Q: What does r2SCAN with a full core hole give for an O atom (neighbours In at 2.10 Å (which has 5 O), In at 2.12 Å (5 O), In at 2.13 Å (5 O); 2.85 Å from the defect) at an O vacancy (charge +2; the missing O was bonded to 1 In, 1 Ga and 1 Zn; nearest metals Zn at 2.3 Å, In at 2.6 Å, Ga at 2.7 Å, Zn at 3.2 Å and In at 3.4 Å) in InGaZnO$_4$ with an amorphous structure (spectral broadening 1 eV, measured ZnO peak used as the energy calibration standard) (remark: not checked against measurements; a learned potential made the glass)?
A: The X-ray absorption cross-section σ at O K-edge peak 1 of 4 is 1.25 Mb, the X-ray absorption cross-section σ at the 2nd of 4 O K-edge peaks is 0.53 Mb, the O K-edge XAS peak height (absolute cross section, 3rd of 4 peaks) is 0.53 Mb and the σ$_{abs}$ at the 4th of 4 O K-edge maxima is 0.52 Mb.